First-principles data

- In-Ga-Zn oxide (amorphous, 2:1:1 metal atomic ratio), Zn atom (bonded to 6 O at 1.95 to 2.44 Å), undefected host, quenched structure no. 2: r²SCAN (remark: such values missed their lab check; a learned potential made the glass) ⁶⁷Zn quadrupolar coupling constant C_Q -27.3 MHz, EFG tensor asymmetry 0.84
- amorphous InGaZnO4 (cooled at 270 K/ps), Zn atom (bonded to 4 O; to 5 O without the defect; 3.42 Å from the defect) at an O vacancy (charge 0; the missing O was bonded to 1 In, 1 Ga and 2 Zn; nearest metals Zn at 1.7 Å, Zn at 1.7 Å, Ga at 1.7 Å, In at 2.4 Å and In at 3.4 Å): HSE06 on r²SCAN geometries (remark: such values missed their lab check; a learned potential made the glass; includes a lasting rearrangement of the glass) ⁶⁷Zn quadrupolar coupling constant C_Q 20.7 MHz
- In-Ga-Zn oxide (amorphous, 3:1:2 metal atomic ratio), Zn atom (bonded to 4 O; 3.92 Å from the defect) at an O vacancy holding one H (charge +1; as H on metal; the missing O was bonded to 3 In and 1 Zn; nearest metals Zn at 1.7 Å, In at 2.2 Å, In at 2.5 Å, In at 2.6 Å and In at 3.4 Å): LAK on r²SCAN geometries (remark: such values missed their lab check; a learned potential made the glass; includes a lasting rearrangement of the glass) ⁶⁷Zn quadrupolar coupling constant C_Q -14.5 MHz
- amorphous In-Ga-Zn oxide (In:Ga:Zn = 1:1:4), Zn atom (with a share of the trapped electrons; neighbours O at 1.99, 1.99 and 2.01 Å; nearest metal Zn at 2.64 Å; 1.71 Å from the defect) at an O vacancy (charge 0; the missing O was bonded to 4 Zn; nearest metals Zn at 1.7 Å, Zn at 1.8 Å, Zn at 2.0 Å, Zn at 2.1 Å and Zn at 2.8 Å): LAK on r²SCAN geometries (remark: such values missed their lab check; a learned potential made the glass) ⁶⁷Zn quadrupolar coupling constant C_Q -5.3 MHz, EFG tensor asymmetry 0.85